[HISS] Ba6IrPt (11-20) (R-3), thickness t = 11.4 Å: work function = 2.23 eV
[DFT-PBEsol] MgCrO3 (10-11) (R-3), thickness t = 8.2 Å: work function = 3.94 eV
[HISS] Sc2NiGa, (110) film, about 9 Å thick (on the ordered crystal's own axes), with Cu for the outermost Ni: work function = 3.86 eV
[DFT (LDA)] ZrV3C4 (11-20) (R-3m), thickness t = 7.5 Å: work function = 3.78 eV
[DFT-r2SCAN] TaW2S4Se2, Sb substituting for Ta in a sheet, 1 in 5 (remark: doubtful): work function = 5.27 eV
[DFT-HSE06] Sc3BiTe2 (110) (I4/mmm), thickness t = 11.7 Å: work function = 3.45 eV
[DFT-PBEsol] Sc4SbBi3 (010) (P2/c), thickness t = 8.3 Å: work function = 4.11 eV
[HISS] Pd8SbSe2 (C2/m), (100) surface, 7.0 Å film (remark: doubtful: the k-mesh, or the interpolation on it, may be too coarse): work function = 4.94 eV